{"formula": "wurtzite GaN", "sg": "P63mc", "case": "interstitial N, charge +2, spin 1/2, about C1 symmetry, nucleus: Ga with 4 N at 1.89 to 2.05 Å, 2.77 Å from the atom with the most spin", "xc": "HSE06 hybrid DFT", "remark": "the isotropic part lacks core polarization", "isotropic hyperfine parameter a(⁶⁹Ga) [MHz]": 66.7, "Ga-69 dipolar hyperfine constant A_dip (A∥ = A_iso + 2A_dip) [MHz]": 21.2}